{"formula": "monoclinic HfO2", "sg": "P2_1/c, No. 14", "case": "S–Ta defect pair (SO–TaHf), charge 0, spin 1/2, on the O site with 3 Hf at a mean 2.08 Å, about C1 symmetry, nucleus: Ta with 6 O at 2.08 to 2.21 Å and 1 S at 2.32 Å, part of the defect and with the most spin", "xc": "DD-PBE0 on HSE06 geometries", "remark": "transition-metal guests' couplings missed their lab check; much of the isotropic part may be the PAW potential's error; the PAW potential made test molecules' isotropic parts too large; the orbital term is left out, and may be large; the isotropic part lacks core polarization", "isotropic hyperfine coupling constant of ¹⁸¹Ta [MHz]": -474}